orthorhombic TlZnVF6 [Imma, #74] by r2SCAN+U => number of electrons in occupied 3d states per V atom 2.9, normalized first moment of the occupied V 3d projected density of states about the VBM -2.30 eV, number of electrons in occupied 2p states per F atom 5.7, normalized first moment of the occupied F 2p projected density of states about the VBM -4.85 eV